* trigonal InBNP (P3m1), -0.8% biaxial strain parallel to (0001): PBE+D3 computed E$_g$ 0.00 eV
* CuH4VO4 (P-1): rVV10 ΔH$_f$ -1.24 eV atom⁻¹